Calculated properties

the gas-phase abstraction Ir(acac)(cod) + OH → Ir(cyclo[CH2CH2CHCHCH2CHCHCH])(acac) + H2O (acac: acetylacetonate, cod: 1,5-cyclooctadiene) was studied in PW6B95-D3(BJ)//ωB97X-D3(BJ) (remark: the same calculation in ωB97M-V missed its lab check on transition metals' reaction enthalpies), where its ΔHr(T = 298 K) equals -113.4 kJ/mol. The reaction N-H* + N-AlEt2* → (N)2AlEt* + C2H6 (later ligand exchange; following N-H* + AlEt3 → N-AlEt2* + C2H6; the grafted Al is bonded to one N and one NH2 of the surface) on AlN(10-10) fully covered by NH2 on the top Al sites and H on the top N sites, one per site (0.93 nm² simulation cell) was studied in ωB97M-V//r2SCAN+rVV10 (remark: not checked against measurements), where its energy of reaction to the separated products equals 0.79 eV, its reaction energy to the separated products at the best site found equals 0.23 eV, its E_rxn, adsorbed final state, no desorption equals 0.51 eV and its desorption energy of the gaseous product equals 0.29 eV. An interstitial argon atom (Ar_i) in α-quartz SiO2 (μi = μi(pure element) for every species) was studied in HSE06 (remark: a lower state may be missing; not checked against measurements), where its formation energy for EF in the middle of the band gap equals 3.33 eV, its stable charge state q at midgap EF equals 0.00 e and its ΔEf(q = 0) with the Fermi energy at the VBM equals 3.33 eV. One Xe atom in hydrogenated amorphous carbon (a-C:H) with 36% H (modelled as C96H54) (at one cell's bottleneck, in a ring of 24 C atoms, centred 1.79 Å from the nearest atom of the undisturbed glass, closest contact Xe to H 2.27 Å) was studied in PBE0-D3(BJ) on r2SCAN+rVV10 geometries (remark: not checked against measurements; the glass is a bond-switching model), where its permeation activation energy EP (maximum along the most favorable pathway through the glass, measured from the free gas) equals 3.12 eV and its energy barrier for diffusion along the easiest path through the glass (highest point minus lowest-energy site) equals 3.37 eV.